First-principles data

UAgCu4 (F-43m)
functional: DFT-PBEsol
remark: not the ground state
near-Fermi-level density of states (DOS, window half-width ≈ 0.4 eV): 1.496 states/eV per atom
spin polarization near the Fermi level: 71.09 %
maximum site-projected spin moment: 1.444 μ_B

Hf2TaSe6 (R-3)
functional: HSE12
near-Fermi-level density of states (DOS, window half-width ≈ 0.4 eV): 0.294 states/eV per atom

Mg5Pt6Ni (Immm), neutral B interstitial, 36-atom cell
functional: DFT-HSE06
near-Fermi-level density of states (DOS, window half-width ≈ 0.4 eV): 0.262 states/eV per atom

Ti5Se2S2 (C2/m)
functional: DFT-r2SCAN
near-Fermi-level density of states (DOS, window half-width ≈ 0.4 eV): 0.714 states/eV per atom
excess enthalpy over a mechanical mixture of I4/m Ti5Se4 and I4/m Ti5S4: -4.936 meV per atom

NbW2Mo (Fm-3m), Ta_Nb center, dopant: Ta, 12.5%
functional: WC
near-Fermi-level density of states (DOS, window half-width ≈ 0.4 eV): 0.482 states/eV per atom

ZrRhNiIn (F-43m)
functional: DFT (LDA)
near-Fermi-level density of states (DOS, window half-width ≈ 0.4 eV): 0.792 states/eV per atom

ScCu6O8 (Fm-3m), V_Sc^{0} center, supercell of 60 atoms
functional: DFT-r2SCAN
near-Fermi-level density of states (DOS, window half-width ≈ 0.4 eV): 0.464 states/eV per atom

SnSi3C2Ge2 (Fmm2), Si_i^{0} center, supercell of 32 atoms
functional: DFT-r2SCAN
remark: doubtful: the cells may differ in a second way, such as a distortion that only some of them made, so their differences needn't come from the stated change
near-Fermi-level density of states (DOS, window half-width ≈ 0.4 eV): 0.179 states/eV per atom

Cu2HgSnSe2Te2 (C2)
functional: r²SCAN+SOC
near-Fermi-level density of states (DOS, window half-width ≈ 0.4 eV): 0.100 states/eV per atom

Nb24Te7Br (Pmmm), middle dopant pair
functional: DFT-PBEsol
near-Fermi-level density of states (DOS, window half-width ≈ 0.4 eV): 0.545 states/eV per atom

Y3Au2Ag (P4/mmm)
functional: WC
near-Fermi-level density of states (DOS, window half-width ≈ 0.4 eV): 0.719 states/eV per atom

YHfNi2Al4 (Amm2), Al_Hf^{0} center, supercell of 32 atoms
functional: HSE12
near-Fermi-level density of states (DOS, window half-width ≈ 0.4 eV): 0.236 states/eV per atom